substrate-free ZrO2 film with a thickness of 8 cation layers, cut parallel to the (101) plane of the polar Pca21 crystal, top and bottom surfaces each with 3 adsorbed NH3 per 37 Å² cell, polar direction c
functional: r2SCAN on r2SCAN+rVV10 geometries
remark: not checked against measurements; includes the effect of the field from its faces' net charge; it may have no barrier to the lower form; only metastable
surface excess energy per unit area relative to the parent crystal and gaseous NH3 at 0 K, averaged over both sides: 0.624 J/m²
total energy referenced to the bulk monoclinic (P21/c) crystal and isolated NH3 molecules at T = 0 K: 230.4 meV per cation
[E(slab + n NH3) − E(bare slab) − n E(NH3)]/n: -0.986 eV

isolated slab with 3 metal-atom layers built from bulk non-polar Pbcn HfO2 in the (101) orientation, indices defined for lattice constants 4.9, 5.7, 5.2 Å, nothing adsorbed
functional: PBEsol on r2SCAN+rVV10 geometries
remark: not checked against measurements; the film left that phase as it relaxed, and what it became depends on the search
surface excess energy per unit area relative to the parent crystal, averaged over both sides: 1.263 J/m²
excess energy over the monoclinic bulk crystal (space group P21/c): 1205.4 meV per cation
absolute electrostatic potential energy difference between the vacuum regions on either side of the slab: 0.03 eV

substrate-free Hf0.5Zr0.5O2 film with a thickness of 5 cation layers, cut parallel to the (111) plane of the polar Pca21 crystal, spontaneous polarization along c, Hf and Zr on alternating atomic planes, substitutional NH on O sites at 2 per 45 Å² of each surface
functional: one-shot HSE06 on r2SCAN+rVV10 orbitals and geometries
remark: not checked against measurements; includes the effect of the field from its faces' net charge
slab excess energy over the bulk crystal and isolated NH3 and H2O at 0 K, divided by the combined area of both faces: 1.942 J/m²
relative energy (references: monoclinic P21/c bulk, free NH3 and free H2O, 0 K): 616.2 meV per cation
substitution energy relative to the clean slab, per O replaced by NH, with NH3 as reactant and H2O as by-product (negative if exothermic): 0.916 eV